First-principles data

[PET-OMAD-S (machine-learned potential)] rhombohedral V2MoC2 in #166: incompressibility = 244 GPa
[MACE-MPA-0 (machine-learned potential)] rhombohedral HfBaTe3 in #167: incompressibility = 46 GPa
[MACE-MPA-0 (machine-learned potential)] monoclinic Fe3CrV4 in #5: incompressibility = 185 GPa
[PBE0] monoclinic InLaSe2 in #4: incompressibility = 26 GPa
[PET-OMat-S (machine-learned potential)] Ga3AlN3Sb in R3m: incompressibility = 108 GPa
[EAM (force field)] Mo5WCo2 in P-4m2: incompressibility = 228 GPa
[PET-MAD-S 1.6+D3(BJ) (machine-learned potential)] monoclinic CaSrBa2Te4 in #10: incompressibility = 35 GPa
[PET-OMat-S (machine-learned potential)] SrAg2InGe in Imm2: incompressibility = 51 GPa
[DFT-PBEsol] hexagonal Zr4C2AsSe in #187: incompressibility = 170 GPa
[DFT-PBEsol] monoclinic BaAuNaSe2 in #13: incompressibility = 31 GPa
[DFT-PBEsol] trigonal IrSnNaH6 in #156: incompressibility = 23 GPa
[DFT-PBEsol] LaAuS2O in P21: incompressibility = 56 GPa
[PET-OMat-S (machine-learned potential)] trigonal Sb2GaN2As in #156: incompressibility = 66 GPa
[Stillinger-Weber (force field)] monoclinic ZnCd3Te4 in #6: incompressibility = 45 GPa
[DFT-PBEsol] orthorhombic SnHgCu2S2Te2 in #42: incompressibility = 60 GPa
[DFT-PBEsol] LiSrAs in P-6m2: incompressibility = 41 GPa
[DFT-PBEsol] triclinic GaPSSe3 in #1: incompressibility = 22 GPa
[DFT-HSE06] ZnAl2SnN4 in I-42m: incompressibility = 183 GPa
[DFT-PBEsol] rhombohedral In2SrP2 in #166: incompressibility = 56 GPa
[DFT-PBEsol] rhombohedral Lu5C in #166: incompressibility = 57 GPa
[PET-OMat-S (machine-learned potential)] monoclinic SnSc2Se3S in #8: incompressibility = 44 GPa
[SevenNet-0 (machine-learned potential)] tetragonal BiSr2F2 in #139: incompressibility = 41 GPa
[DFT-HSE06] orthorhombic W2SiGe in #47: incompressibility = 226 GPa
[PET-OMAD-S (machine-learned potential)] tetragonal PtIrTi2Ge2 in #115: incompressibility = 151 GPa
[DFT-HSE06] trigonal CGeSi4 in #156: incompressibility = 108 GPa
[DFT-PBEsol] orthorhombic Sc2RbCl7 in #65: incompressibility = 40 GPa
[HSE12s] orthorhombic Cd3Be2STe4 in #44: incompressibility = 50 GPa
[DFT-PBEsol] orthorhombic CuNiZr4 in #65: incompressibility = 124 GPa
[DFT-PBEsol] monoclinic CdSbO2I in #11: incompressibility = 58 GPa
[DFT-PBEsol] orthorhombic PdTi5 in #65: incompressibility = 133 GPa
[DFT-r2SCAN] hexagonal Zr2S in #194: incompressibility = 125 GPa
[DFT-r2SCAN] cubic Al2RuRh in #225: incompressibility = 222 GPa